We ran DFT-HSE06 on the N–vacancy complex (NO–VO) in sinoite (Si2N2O) (ground-state structure at each charge state q) (remark: the supercell may bias an open shell's anisotropy; its two charges lie on unlike sites or axes; a charge isn't stable at this strain; not checked against measurements) and found that its thermodynamic transition level ε(+1/0) relative to the valence band maximum at a hydrostatic volumetric strain of +1.5% is 2.102 eV, its (+1/0) charge transition level above the VBM at +2% biaxial strain in the (001) plane is 2.610 eV and its CTL (+1/0) referenced to the valence band edge at +1% strain, uniaxial loading along [100] is 2.074 eV.